* Cu3VSeS3 (space group R3m), holes: r²SCAN with spin–orbit coupling (remark: The undoped crystal's own electrons and holes change the coefficient by 10 μV/K or more up to 10¹⁸ per cm³ at 900 K, and the second set's often at heavier doping and lower temperature too. Those values hang on the gap, and on giving electrons and holes the same relaxation time. r2SCAN usually makes a gap too narrow. HSE06 gives these bands a gap of 1.88 eV) highest power factor over relaxation time (with a coefficient of at least 100 microvolt per K, 300 K) 15 ×10¹⁰ W/(m K² s)
* Ce2AuP2O (space group P-1), at 600 K: DFT-r2SCAN lattice thermal conductivity (a) 2.1 W/(m K), lattice thermal conductivity (b) 1.3 W/(m K), lattice thermal conductivity (c) 1.0 W/(m K)
* olivine FePO4 (space group Pnma): r²SCAN+U rms displacement along one axis at 0 K (Fe) 0.040 Å, rms displacement along one axis at 0 K (P) 0.040 Å, rms displacement along one axis at 0 K (O) 0.056 Å
* strontium zinc bismuth arsenide Sr2ZnBiAs (space group P21/m), T = 300 K: r²SCAN+rVV10 frequency below which heat is carried in 100 nm grains (50%) 39 cm-1, frequency below which heat is carried in 100 nm grains (90%) 90 cm-1